DFT results

According to PBEsol ΔSCF on r2SCAN+rVV10 geometries, a Zn atom (in C2H5Zn; bonded to C, and to 2 O of the surface) of reacted ZnEt2 (split into C2H5Zn (on O) and C2H5 (on In)) on clean amorphous InGaZnO4 surface (surface coverage 0.86 nm⁻²) (remark: its lab check passed, but had no case like this; one small patch, and a learned potential made the glass; its calibration, in a metal, may not carry over; other products may be lower) has a Zn 2p3/2 core-electron binding energy (CEBE) from the adsorbate-free substrate's vacuum level on a scale anchored to one measured line of 1027.09 eV.